calcium gallium oxide (Ca2Ga2O5) (Ima2), P-for-O substitution (P(O)) (6-fold site), substituted fraction x = 1/20 / r2SCAN+D4 / total spin magnetic moment of the cell: 1 μB / highest spin magnetic moment among all atomic sites: 0.365 μB
AlBP2 (Pmn21), neutral Al vacancy defect (Vac(Al)), periodic cell with 32 atoms / DFT (PBEsol) / total spin magnetic moment of the cell: 0.926 μB / highest spin magnetic moment among all atomic sites: 0.194 μB